First-principles data

compound  case  method  remark  result
GaN:Mg (P63mc, [Mg] = 2.7×10²¹ cm⁻³, 6.25% of Ga sites)  periodic array of neutral dopants, at the undoped r2SCAN lattice, no spin-orbit coupling  LAK on r2SCAN geometries  not checked against measurements; the mass is rough, as the band is strongly mixed  band velocity relative to the undoped band's (corrected for the array's band folding, at the Fermi surface) 0.80
hydroxylated α-Al₂O₃(0001) slab with 15.3 bridging OH per nm² of surface  ordered monolayer of the aminosilane C16H21NSi (O-H* + R-SiMe2(NMe2) → O-SiMe2R* + HNMe2, R = biphenyl-4-yl)  BEEF-vdW on rev-vdW-DF2 geometries  this kind of calculation missed its lab check; at one density or more, includes a rearrangement of the surface  packing density with the lowest energy per molecule (out of 2.04, 2.56 and 3.41) 2.04 molecules/nm²
hydrogen at an interstitial site near the interface of nitrided SiO₂ with the polar basal faces of 4H-SiC  4.9 Å into the 4H-SiC from interface 1, the Si face, (0001), of 4H-SiC against nitrided SiO2, bonded to 1 C + 1 Si at charge +1, bonded to 4 Si at charge -1  HSE06 hybrid DFT  one site in one model; its depth differs with its charge; this method missed its lab check  effective correlation energy U (charge 0) -1.15 eV
clean Si(001)-2×1, with its top layer of Ge  reaction N (adatom) + Ge (top layer) → N (top layer) + Ge (adatom) (incorporation of an adatom), 2.36 nm² cell  r2SCAN+rVV10  not checked against measurements  incorporation energy (negative if favourable) -1.25 eV